We ran DD-PBE0 on HSE06 geometries on a substitutional Mg impurity at the Si site (Mg_Si) in β-SiC (3C structure, defect charge -1, electron spin 1/2, nearly C3v-symmetric) and found that its net unpaired spin on all carbon atoms combined is 0.91 electrons, its net unpaired spin on all magnesium atoms combined is 0.05 electrons and its net unpaired spin on all silicon atoms combined is 0.04 electrons.

We ran HISS on the Zr-vacancy pair (Zr_Si–V_O) in quartz (SiO2) [P3221] (net magnetization 0 μB (q = +2), 1 μB (q = +1), metastable geometry for q = +1) (remark: it has rearranged away from the named sites; one charge is never the lowest (negative U); an unsure charge correction) and found that its configuration coordinate displacement ΔQ for the +2/+1 transition is 17.70 amu^½ Å and its largest atom displacement on changing charge state, +2/+1 is 1.76 angstrom.

When gaseous WCl5(SMe2) (name: pentachloro(dimethyl sulfide)tungsten) is calculated with binary-encounter-Bethe (BEB) theory on G0W0 levels//ωB97X-D3(BJ) (remark: not checked against measurements), the electron-impact ionisation rate coefficient for Maxwellian electrons at kT = 2 eV is 8.5e-16 m³/s, the electron-impact ionisation rate coefficient for Maxwellian electrons at kT = 3 eV is 7.2e-15 m³/s, the electron-impact ionisation rate coefficient for Maxwellian electrons at kT = 5 eV is 4.7e-14 m³/s and the electron-impact ionisation rate coefficient for Maxwellian electrons at kT = 10 eV is 2.4e-13 m³/s.

We ran r2SCAN+rVV10 on rev-vdW-DF2 geometries on an ordered monolayer of the phosphonic acid C11H26NO3P (R-PO(OH)2 → RPO3H* + ½ H2, R = 11-aminoundecyl) on bare Ag(111) (4.63 molecules per nm², 1 per cell) (remark: this kind of calculation missed its lab check; such changes were mostly too negative) and found that its coating-induced work function change is -1.60 eV.